First-principles data

Calculations on the reactant complex of the gas-phase ligand exchange Co(tmeda)Cl2 + Al(C2H5)3 → Co(tmeda)(C2H5)Cl + Al(C2H5)2Cl (quartet; tmeda: tetramethylethylenediamine) with ωB97X-D3(BJ) yield a distance between the Al and Cl atoms that become bonded in the reaction of 2.41 Å and an aluminum-chlorine bond order from Mayer analysis for the bond that the reaction forms of 0.43.